Calculated properties

Compound & Symmetry & Case & Functional & Result \\
\hline
Sc2FeRu3C2P2 & Cm & -1.6% biaxial strain in the (100) plane & DFT (PBEsol) & density of states within about 0.2 eV of the Fermi level 0.409 states/eV per atom; energy relative to the unstrained cell 5.554 meV/atom; mean in-plane stress, positive in tension -3.995 GPa \\
PdRu$_5$Ge$_3$ & Amm2 & - & HSE06 hybrid DFT & volume 14.2 Å³/atom \\
Ca$_3$SeO$_6$ & R-3 & - & LAK & volume 12.4 Å³/atom \\
CuGa2PSe2 & I-4m2 & - & HISS & calculated smallest direct gap 1.746 eV \\
RbK4CuSb2 & R-3m & - & DFT (PBEsol) & bulk modulus 17 GPa \\
C$_4$H$_{10}$Cl$_2$N$_{10}$Zn & C2/c & (001) in-plane biaxial strain of +1.2% & HSE06+D3 & longest distance from Cl to its first shell of neighbours 2.660 Å; strain normal to the (001) plane -0.678 % \\
MnFeB8 & P2/m & - & r2SCAN+SOC & magnetic moment 0.05 μB/atom \\
C$_7$H$_{10}$O$_5$ & P2$_1$ & under 1.5 GPa & HSE06+D3(BJ) & lowest optical phonon at the zone centre (negative if imaginary) 56.21 cm⁻¹ \\